First-principles data

| formula | case | functional | remark | mean length of the stretching bonds [Å] |
|---|---|---|---|---|
| otherwise H-passivated (110) surface of Si | band of the Si-H stretch of SiH3 bonded to Si (2 modes per cell) at the reacting site after the step Si2H6(g) → Si2H5* + H* (at two bonded surface atoms (bare Si and bare Si)), supercell cross-section 1.3 nm² | PBEsol | the product may have lower forms | 1.501 |
| amorphous SiO2 with 4.1 OH per nm² | band of the antisymmetric Si-O stretch of OH bonded to Si (mixed with the bend of OH bonded to Si; motion of the slab's own bonds; one mode per cell) at the reacting site after the step O-H* + SiMe3Cl → O-SiMe3* + HCl, 1.5 nm² cell | PBEsol | one small patch, and a learned potential made the glass; the product may have lower forms | 1.614 |